Calculated properties

r2SCAN+rVV10//rev-vdW-DF2 predicts that acac(ads) + CH₃OH(ads) → Hacac(ads) + CH₃O(ads) on Mo(111) (Hacac: acetylacetone (enol), acac: acetylacetonate) (remark: not checked against measurements) has a ΔE_r (each adsorbed species calculated separately) of -0.08 eV.
optB88-vdW//rev-vdW-DF2 gives the reaction RuF* → Ru* + F* on Ru(0001) precovered with 23.6 B per nm² (1.02 nm² cell) (remark: this method puts whole depositions too far uphill; the surface itself rearranges; the layer rearranges into a lower form than its reference; the layer has a lower arrangement that the search missed; the search may have missed a lower arrangement of the layer) a ΔE_r (each adsorbed species calculated separately) of -0.60 eV.
r2SCAN+rVV10 predicts that the reaction N-H* + Ru(EtCp)2 → N-Ru(EtCp)* + EtCpH (Ru(EtCp)2 = bis(ethylcyclopentadienyl)ruthenium) at a full inhibitor layer of butylamine (bound by BuNH2 → C4H11N*; 1.7 per nm²), less one molecule per cell, on amorphous Si3N4 with 4.3 NH2 and 4.3 NH per nm² (1.16 nm² cell) (remark: not checked against measurements; its edge-sharing tetrahedra may be unusually reactive; one patch of a glass that a learned potential made; the slab has a lower form) has a reaction energy with the products still adsorbed, referenced to the separated reactants of 1.30 eV.
ωB97M-V//r2SCAN+rVV10 with a CCSD(T) cluster correction predicts that the reaction OH* + HexSH → C6H13S* + H2O (HexSH = hexanethiol) on SiOCH model surface of methylated a-SiO₂ (2.8 Si-CH₃/nm², 1.4 OH/nm²) (1.45 nm² cell) (remark: not checked against measurements; one patch of a glass that a learned potential made; the slab may have a lower form) has a reaction energy with the products still adsorbed, referenced to the separated reactants of -0.06 eV, a reaction energy between isolated reactants and isolated products of 0.27 eV and a desorption energy of the gaseous by-product of 0.33 eV.
rev-vdW-DF2 predicts that NH₃* dissociation to NH₂* and H* on the Ir(111) surface with 1.2 preadsorbed EtCp ligands per nm² (1.61 nm² cell) (remark: not checked against measurements) has a ΔE_r (each adsorbed species calculated separately) of 0.40 eV.